First-principles data

When Mg4HgS5 [Cmc2_1] is calculated with r2SCAN, the shear modulus is 20 GPa and the Young's modulus is 53 GPa.
We ran r2SCAN on HoNiO3 perovskite [Pnma] and found that its shear modulus is 92 GPa and its Young's modulus is 239 GPa.
We ran PBEsol on TlPaO3 [Pm-3m] and found that its shear modulus is 58 GPa and its Young's modulus is 155 GPa.
When AlNb3N4 [Pm-3m] is calculated with r2SCAN, the shear modulus is 66 GPa and the Young's modulus is 183 GPa.
When Sc4AsS3 [Cmmm] is calculated with r2SCAN, the shear modulus is 62 GPa and the Young's modulus is 154 GPa.
When Y4BiS2 [Cmcm] is calculated with r2SCAN, the shear modulus is 40 GPa and the Young's modulus is 102 GPa.
When Hf2Mo2C3 [C2/m] is calculated with r2SCAN, the shear modulus is 131 GPa and the Young's modulus is 328 GPa.
We ran r2SCAN on Rh3CdB [Pm-3m] and found that its shear modulus is 92 GPa and its Young's modulus is 240 GPa.
We ran r2SCAN on Ti3MoGa2 [P-3m1] and found that its shear modulus is 79 GPa and its Young's modulus is 202 GPa.
When Ta2Ga5 [P4/mbm] is calculated with r2SCAN, the shear modulus is 88 GPa and the Young's modulus is 214 GPa.
When NbNiGe2 [P4/nmm] is calculated with r2SCAN, the shear modulus is 101 GPa and the Young's modulus is 251 GPa.
When ZnInAsTe [I2_12_12_1] is calculated with r2SCAN+rVV10, the shear modulus is 26 GPa and the Young's modulus is 67 GPa.
When YHf3N4 [P63/mmc] is calculated with r2SCAN, the shear modulus is 161 GPa and the Young's modulus is 396 GPa.
We ran r2SCAN on HfZrO4 [P2_1/c] and found that its shear modulus is 104 GPa and its Young's modulus is 269 GPa.
We ran r2SCAN on BiMg2VO6 [Pnma] and found that its shear modulus is 43 GPa and its Young's modulus is 111 GPa.
When Sc2Mg2Ag [I4/mmm] is calculated with r2SCAN, the shear modulus is 31 GPa and the Young's modulus is 80 GPa.
When PdAuSb2 [P-3m1] is calculated with r2SCAN, the shear modulus is 20 GPa and the Young's modulus is 56 GPa.
We ran r2SCAN+U on lammerite (Cu3(AsO4)2) and found that its shear modulus is 51 GPa and its Young's modulus is 133 GPa.
We ran r2SCAN on Mg2AlCr3S8 [R-3m] and found that its shear modulus is 37 GPa and its Young's modulus is 98 GPa.
We ran r2SCAN+U on Ca3FeMoO7 [Cm] and found that its shear modulus is 53 GPa and its Young's modulus is 140 GPa.
We ran r2SCAN on K2Mg2Si2O7 [P-31m] and found that its shear modulus is 81 GPa and its Young's modulus is 199 GPa.
We ran r2SCAN on BaYCd4 [P6/mmm] and found that its shear modulus is 19 GPa and its Young's modulus is 49 GPa.
When V6AlSn [Pm-3] is calculated with r2SCAN, the shear modulus is 67 GPa and the Young's modulus is 169 GPa.
We ran r2SCAN on LiNb2O5 [P-1] and found that its shear modulus is 61 GPa and its Young's modulus is 155 GPa.
We ran r2SCAN on Cu2B2Se3S [C2] and found that its shear modulus is 57 GPa and its Young's modulus is 144 GPa.
When Y5BeS4 [I4/m] is calculated with r2SCAN, the shear modulus is 56 GPa and the Young's modulus is 139 GPa.
When BaRuTeO6 [P312] is calculated with r2SCAN, the shear modulus is 39 GPa and the Young's modulus is 104 GPa.
When K2Fe4O7 [P-31m] is calculated with r2SCAN+U, the shear modulus is 59 GPa and the Young's modulus is 153 GPa.
We ran r2SCAN on MgCd2ZnTe4 [I-42m] and found that its shear modulus is 16 GPa and its Young's modulus is 42 GPa.
We ran r2SCAN on Th3Ni3Sn4 [I-43d] and found that its shear modulus is 35 GPa and its Young's modulus is 95 GPa.
When SnVO4 [Cmmm] is calculated with r2SCAN+U, the shear modulus is 117 GPa and the Young's modulus is 301 GPa.
We ran r2SCAN on CaZnOS [P6_3mc] and found that its shear modulus is 38 GPa and its Young's modulus is 98 GPa.